r2SCAN molecular dynamics run on α-cristobalite SiO2(101) slab bearing 4.9 chlorine atoms per square nanometer, one impact of a neutral 25 eV Ar atom, incident along the surface normal, aim point 0.1 Å from the topmost Si, trajectory 0.79 Å from Cl (1.9 Å above the top) and 0.10 Å from a top Si, T = 0 K, depth measured down from the topmost host atom (negative above) (remark: one trajectory, not a mean) finished: kinetic energy (KE) of the substrate atoms at a simulation time of 1.2 fs = 0.00 eV, kinetic energy (KE) of the substrate atoms at a simulation time of 7.1 fs = 0.00 eV, kinetic energy (KE) of the substrate atoms at a simulation time of 13 fs = 0.01 eV, kinetic energy (KE) of the substrate atoms at a simulation time of 19 fs = 0.56 eV, kinetic energy (KE) of the substrate atoms at a simulation time of 24.3 fs = 4.39 eV, kinetic energy (KE) of the substrate atoms at a simulation time of 29 fs = 10.44 eV